Calculated properties

| compound | case | functional | remark | reactive adsorption energy from the gas (negative if exothermic) [eV] |
|---|---|---|---|---|
| WF6 on the (101) surface of α-cristobalite SiO2 carrying 4.9 Si–CH3 groups per nm² | coverage 0.61 per nm², reacted: split into WCH3F5 (with CH3 from the surface, unbound) and F (on Si), 1 W-F bond opened | RPBE-D3//r2SCAN+rVV10 | not checked against measurements; other products may be lower | -0.18 |
| AlMe2(OiPr) adsorbed on Si(100)-(2×1), with one Cl on each dimer atom | coverage 0.85 per nm², reacted: split into AlC4H10OCl (with Cl from the surface, unbound) and CH3 (on Si), 1 Al-C bond opened | r2SCAN+rVV10 | not checked against measurements; counts from the monomer, though the vapour can be largely dimers; other products may be lower | -1.47 |